Computed values

| Formula | System | Functional | Remark | Result |
|---|---|---|---|---|
| gaseous CrF5 | name: chromium pentafluoride | CCSD(T)//ωB97X-D3(BJ) | not checked against measurements; a large triples correction; this method's vertical and adiabatic electronic energies are in an impossible order, so at least one is poor | first vertical ionization energy 12.35 eV |
| gaseous Ge(OMe)4 | name: tetramethoxygermane | CCSD(T)//ωB97X-D3(BJ) | not checked against measurements | first vertical ionization energy 10.55 eV; adiabatic ionisation energy 9.68 eV; AEA -0.14 eV; vertical detachment energy (VDE) of the anion 1.94 eV |
| gaseous Cr(C6H6)(CO)2 | name: (benzene)dicarbonylchromium | r2SCAN-D4//ωB97X-D3(BJ) | not checked against measurements; a ground state's spin is unsure | first vertical ionization energy 6.90 eV; adiabatic ionisation energy 6.56 eV; VEA 0.89 eV; AEA 1.29 eV |
| gaseous NbCl5(PMe3) | name: pentachloro(trimethylphosphine)niobium | r2SCAN-D4//ωB97X-D3(BJ) | not checked against measurements | first vertical ionization energy 9.13 eV; adiabatic ionisation energy 8.48 eV; VEA 2.14 eV; AEA 2.58 eV; vertical detachment energy (VDE) of the anion 2.72 eV |
| gaseous Ti(OtBu)4 | name: tetrakis(tert-butoxo)titanium | r2SCAN-D4//ωB97X-D3(BJ) | not checked against measurements | first vertical ionization energy 8.16 eV; adiabatic ionisation energy 8.01 eV; AEA 0.16 eV; vertical detachment energy (VDE) of the anion 0.76 eV |
| gaseous LaCp2Br | name: bromobis(cyclopentadienyl)lanthanum | r2SCAN-D4//ωB97X-D3(BJ) | not checked against measurements | first vertical ionization energy 7.96 eV; adiabatic ionisation energy 7.79 eV; VEA 0.70 eV; AEA 0.83 eV; vertical detachment energy (VDE) of the anion 0.83 eV |
| gaseous VCl3(SMe) | name: trichloro(methanethiolato)vanadium | CCSD(T)//ωB97X-D3(BJ) | not checked against measurements; a large triples correction | first vertical ionization energy 8.47 eV; adiabatic ionisation energy 8.41 eV; VEA 2.75 eV; AEA 3.20 eV |
| gaseous Ru(CO)(tBu-dad) | name: carbonyl(1,4-di-tert-butyl-1,4-diazabutadiene)ruthenium | ωB97M-V//ωB97X-D3(BJ) | not checked against measurements; a ground state's spin is unsure | first vertical ionization energy 6.23 eV; ionization energy (adiabatic, cation rearranged) 5.72 eV; VEA 0.27 eV; AEA 0.95 eV |